Computed values

Within HSE12, SrPbF₄ in #166 is found to have a theoretical smallest direct gap of 6.755 eV. Within GW (G0W0 from r²SCAN), AsSe₂S₃F in #1 is found to have a theoretical smallest direct gap of 2.154 eV.